DFT results

a-InGaZnO (In:Ga:Zn = 4:1:1), In atom (neighbours O at 2.04, 2.05, 2.09, 2.13 and 2.21 Å; nearest metal Ga at 2.99 Å; 3.76 Å from the defect) at an O vacancy (charge +2; the missing O was bonded to 4 In; nearest metals In at 2.2 Å, In at 2.2 Å, In at 2.7 Å, In at 3.4 Å and In at 3.7 Å) | r2SCAN (remark: such values missed their lab check, which had only other elements; a learned potential made the glass; includes a lasting rearrangement of the glass) | quadrupole coupling C_Q of ¹¹⁵In: 93 MHz | field-gradient asymmetry η: 0.31
indium zinc oxide (amorphous, 5 In per 1 Zn), In atom (bonded to 6 O; 3.00 Å from the defect) at interstitial H (charge +1; as a hydroxyl; nearest metals In at 2.5 Å, In at 2.6 Å, In at 2.7 Å, In at 2.9 Å and In at 3.0 Å) | LAK on r2SCAN geometries (remark: such values missed their lab check, which had only other elements; a learned potential made the glass) | quadrupole coupling C_Q of ¹¹⁵In: 164 MHz
amorphous InGaZnO4 (cooled at 3 K/ps), In atom (bonded to 6 O at 2.11 to 2.30 Å), defect-free, quenched sample 7 | r2SCAN with semicore states (remark: such values missed their lab check, which had only other elements; a learned potential made the glass; the sign means little, as η is near 1) | quadrupole coupling C_Q of ¹¹⁵In: -208 MHz
a-InGaZnO (In:Ga:Zn = 5:1:3), In atom (bonded to 5 O at 2.07 to 2.17 Å) (the higher in coupling of 2 such), pristine, quenched model 4 | r2SCAN (remark: such values missed their lab check, which had only other elements; a learned potential made the glass) | quadrupole coupling C_Q of ¹¹⁵In: 269 MHz | field-gradient asymmetry η: 0.65
a-InGaZnO (In:Ga:Zn = 10:1:1), In atom (bonded to 6 O; 3.86 Å from the defect) at an O vacancy (charge +2; the missing O was bonded to 3 In; nearest metals In at 1.7 Å, In at 2.3 Å, In at 2.4 Å, In at 3.1 Å and In at 3.3 Å) | LAK on r2SCAN geometries (remark: such values missed their lab check, which had only other elements; a learned potential made the glass; includes a lasting rearrangement of the glass; the sign means little, as η is near 1) | quadrupole coupling C_Q of ¹¹⁵In: -170 MHz
amorphous In-Zn oxide (In:Zn = 1:3), In atom (bonded to 6 O at 2.16 to 2.34 Å), defect-free, quenched sample 4 | LAK on r2SCAN geometries (remark: such values missed their lab check, which had only other elements; a learned potential made the glass) | quadrupole coupling C_Q of ¹¹⁵In: 125 MHz
a-InGaZnO (In:Ga:Zn = 2:1:1), In atom (bonded to 6 O; to 5 O without the defect; 2.56 Å from the defect) at interstitial H (charge +1; as a hydroxyl; nearest metals Zn at 2.5 Å, In at 2.6 Å, In at 2.7 Å, In at 2.9 Å and In at 3.2 Å) | r2SCAN (remark: such values missed their lab check, which had only other elements; a learned potential made the glass) | quadrupole coupling C_Q of ¹¹⁵In: 236 MHz | field-gradient asymmetry η: 0.23
indium gallium oxide (amorphous, 1 In per 1 Ga), In atom (bonded to 5 O at 2.07 to 2.20 Å), pristine, quenched model 2 | r2SCAN (remark: such values missed their lab check, which had only other elements; a learned potential made the glass) | quadrupole coupling C_Q of ¹¹⁵In: 163 MHz | field-gradient asymmetry η: 0.62
indium zinc oxide (amorphous, 1 In per 1 Zn), In atom (bonded to 5 O; to 6 O without the defect; 2.69 Å from the defect) at an O vacancy holding one H (charge +1; as H on metal; the missing O was bonded to 3 In and 1 Zn; nearest metals Zn at 1.9 Å, In at 2.2 Å, In at 2.6 Å, In at 2.7 Å and Zn at 2.7 Å) | LAK on r2SCAN geometries (remark: such values missed their lab check, which had only other elements; a learned potential made the glass; the sign means little, as η is near 1) | quadrupole coupling C_Q of ¹¹⁵In: 206 MHz
a-InGaZnO (In:Ga:Zn = 3:1:2), In atom (bonded to 5 O; to 6 O without the defect; 2.31 Å from the defect) at an O vacancy holding one H (charge +1; as H on metal; the missing O was bonded to 3 In and 1 Ga; nearest metals In at 2.0 Å, In at 2.2 Å, In at 2.3 Å, Ga at 2.8 Å and Zn at 3.2 Å) | HSE06 on r2SCAN geometries (remark: such values missed their lab check, which had only other elements; a learned potential made the glass) | quadrupole coupling C_Q of ¹¹⁵In: -164 MHz
a-InGaZnO (In:Ga:Zn = 1:3:2), In atom (bonded to 5 O; 3.19 Å from the defect) at interstitial H (charge -1; as a hydroxyl; nearest metals Ga at 2.4 Å, Zn at 2.7 Å, Ga at 2.9 Å, In at 3.1 Å and In at 3.2 Å) | r2SCAN (remark: such values missed their lab check, which had only other elements; a learned potential made the glass; metals trap two of the electrons, and in HSE06 such forms are almost never as stable as charge +1; includes a lasting rearrangement of the glass) | quadrupole coupling C_Q of ¹¹⁵In: -118 MHz | field-gradient asymmetry η: 0.83
a-InGaZnO (In:Ga:Zn = 1:1:4), In atom (bonded to 5 O; to 6 O without the defect; 2.69 Å from the defect) at interstitial H (charge -1; as a hydroxyl; nearest metals Zn at 2.2 Å, Zn at 2.7 Å, In at 2.7 Å, Zn at 2.7 Å and Zn at 2.8 Å) | r2SCAN (remark: such values missed their lab check, which had only other elements; a learned potential made the glass; it may ionize in a larger cell; metals trap two of the electrons, and in HSE06 such forms are almost never as stable as charge +1; the sign means little, as η is near 1) | quadrupole coupling C_Q of ¹¹⁵In: 151 MHz | field-gradient asymmetry η: 0.94
a-InGaZnO (In:Ga:Zn = 2:2:1), In atom (bonded to 6 O at 2.05 to 2.36 Å), pristine, quenched model 4 | HSE06 on r2SCAN geometries (remark: such values missed their lab check, which had only other elements; a learned potential made the glass) | quadrupole coupling C_Q of ¹¹⁵In: 80 MHz
amorphous In-Ga-Zn oxide (In:Ga:Zn = 4:2:3), In atom (bonded to 5 O; 2.71 Å from the defect) at interstitial H (charge +1; as a hydroxyl; nearest metals Ga at 2.4 Å, Zn at 2.5 Å, In at 2.5 Å, Zn at 2.7 Å and In at 2.7 Å) | HSE06 on r2SCAN geometries (remark: such values missed their lab check, which had only other elements; a learned potential made the glass; the sign means little, as η is near 1) | quadrupole coupling C_Q of ¹¹⁵In: -209 MHz
amorphous In-Ga oxide (In:Ga = 2:1), In atom (bonded to 5 O; to 6 O without the defect; 2.62 Å from the defect) at an O vacancy holding two H (charge +2; as one H on metal and a hydroxyl; the missing O was bonded to 3 In and 1 Ga; nearest metals In at 2.1 Å, Ga at 2.1 Å, In at 2.4 Å, In at 2.6 Å and In at 3.3 Å) | r2SCAN (remark: such values missed their lab check, which had only other elements; a learned potential made the glass) | quadrupole coupling C_Q of ¹¹⁵In: -219 MHz | field-gradient asymmetry η: 0.39
a-InGaZnO (In:Ga:Zn = 5:1:6), In atom (bonded to 6 O; 2.61 Å from the defect) at interstitial H (charge -1; as a hydroxyl; nearest metals In at 2.6 Å, In at 2.7 Å, In at 2.7 Å, Zn at 2.8 Å and Ga at 2.9 Å) | HSE06 on r2SCAN geometries (remark: such values missed their lab check, which had only other elements; a learned potential made the glass; metals trap two of the electrons, and in HSE06 such forms are almost never as stable as charge +1; includes a lasting rearrangement of the glass) | quadrupole coupling C_Q of ¹¹⁵In: 145 MHz
amorphous In-Ga-Zn oxide (In:Ga:Zn = 3:1:1), In atom (bonded to 5 O at 2.06 to 2.18 Å), defect-free, quenched sample 3 | HSE06 on r2SCAN geometries (remark: such values missed their lab check, which had only other elements; a learned potential made the glass) | quadrupole coupling C_Q of ¹¹⁵In: 269 MHz
amorphous In-Ga-Zn oxide (In:Ga:Zn = 1:4:1), In atom (bonded to 5 O; 3.08 Å from the defect) at an O vacancy holding one H (charge -1; as H on metal; the missing O was bonded to 3 Ga; nearest metals Ga at 1.5 Å, Ga at 1.6 Å, Ga at 2.1 Å, Ga at 2.7 Å and Ga at 3.4 Å) | HSE06 on r2SCAN geometries (remark: such values missed their lab check, which had only other elements; a learned potential made the glass; metals trap two of the electrons, and in HSE06 such forms are almost never as stable as charge +1) | quadrupole coupling C_Q of ¹¹⁵In: 311 MHz
indium gallium oxide (amorphous, 3 In per 1 Ga), In atom (bonded to 5 O at 2.05 to 2.23 Å), pristine, quenched model 3 | r2SCAN (remark: such values missed their lab check, which had only other elements; a learned potential made the glass) | quadrupole coupling C_Q of ¹¹⁵In: 171 MHz | field-gradient asymmetry η: 0.76
amorphous In-Ga-Zn oxide (In:Ga:Zn = 2:3:1), In atom (bonded to 6 O; 2.95 Å from the defect) at interstitial H (charge -1; as a hydroxyl; nearest metals Ga at 2.5 Å, Ga at 2.7 Å, In at 2.8 Å, In at 3.0 Å and Ga at 3.2 Å) | LAK on r2SCAN geometries (remark: such values missed their lab check, which had only other elements; a learned potential made the glass; it may ionize in a larger cell; metals trap two of the electrons, and in HSE06 such forms are almost never as stable as charge +1; the sign means little, as η is near 1) | quadrupole coupling C_Q of ¹¹⁵In: -214 MHz